{"compound": "CuAl3PN5", "space_group": "C2221", "system": "(041) surface", "method": "r2SCAN", "remark": "may be polar", "surface energy [J/m2]": 2.46}
{"compound": "(001) NbInSi surface", "space_group": "P4/nmm, no. 129", "method": "r2SCAN", "surface energy [J/m2]": 0.49}
{"compound": "Os4GeSi3", "space_group": "R3", "system": "(02-21) surface", "method": "r2SCAN", "remark": "may be polar", "surface energy [J/m2]": 2.32}
{"compound": "(112) Pt4Cu2ZnAl surface", "space_group": "P4/mmm, no. 123", "method": "r2SCAN", "surface energy [J/m2]": 1.65}
{"compound": "(301) Tl2ZnSiS4 surface", "space_group": "I-4, no. 82", "method": "r2SCAN+rVV10", "surface energy [J/m2]": 0.43}
{"compound": "(100) BaAu2SnSe4 surface", "space_group": "P422, no. 89", "method": "r2SCAN", "surface energy [J/m2]": 0.23}
{"compound": "Zr21S8", "space_group": "I4/m", "system": "(110) surface", "method": "r2SCAN", "surface energy [J/m2]": 1.55}
{"compound": "(001) Hf2NiRuSb2 surface", "space_group": "I-42d, no. 122", "system": "NM calculation", "method": "r2SCAN", "remark": "may be polar", "surface energy [J/m2]": 1.90}